DFT results

ZrRu2N3 in P4/mmm was studied in r2SCAN meta-GGA, where its density of states within about 0.4 eV of the Fermi level equals 0.624 states/eV per atom, its spin polarisation near the Fermi level equals -43.86 % and its largest spin moment on one atom equals 1.083 μB.

tetragonal Ga₂NP in P4/mmm was studied in LDA (VWN), where its density of states within about 0.4 eV of the Fermi level equals 0.399 states/eV per atom.

rhombohedral CN₅Ta₆ in R32 was studied in HSE06 hybrid DFT, where its density of states within about 0.4 eV of the Fermi level equals 0.282 states/eV per atom.

Within r2SCAN meta-GGA, hexagonal intermetallic SrPt₂Al₉ in P6/mmm is found to have a density of states within about 0.4 eV of the Fermi level of 0.343 states/eV per atom.